Task: estimate the PET-OMat-S (machine-learned potential) result for Al2Co3Ru (space group Cm, No. 8).
Answer: formation energy -0.20 eV per atom

Task: estimate the rSCAN result for Ag5ClSe2 (space group C2/m, No. 12) (remark: doubtful: it includes the strain energy of another functional's geometry).
Answer: formation energy -0.20 eV per atom

Task: estimate the r²SCAN+D3(BJ)-ATM result for CO2 (space group Pbcn).
Answer: formation energy -1.40 eV per atom

Q: What does optB88-vdW give for Sn4Zr5 (space group P63/mcm, No. 193) (remark: doubtful: it includes the strain energy of another functional's geometry)?
A: The formation energy is -0.55 eV per atom.

Q: What does PET-MAD-S 1.6 (machine-learned potential) give for C3GeSn10 (space group R3m, No. 160) (remark: doubtful: it includes the strain energy of another functional's geometry)?
A: The formation energy is 0.63 eV per atom.

Q: What does SevenNet-0 (machine-learned potential) give for Ni3Se4Tl2 (space group Fmmm, No. 69) (remark: doubtful: it relaxed to a cell whose proportions differ from the given one's by over 8%)?
A: The formation energy is -0.33 eV per atom.

Task: estimate the SevenNet-0+D3(BJ) (machine-learned potential) result for ordered Hf0.75Zr0.25O2 (space group P-1, No. 2).
Answer: formation energy -3.51 eV per atom

Q: What does optPBE-vdW give for Ni3Pt5Si4 (space group I-42m) (I-42m order with 75% unlike pairs)?
A: The formation energy is -0.55 eV per atom.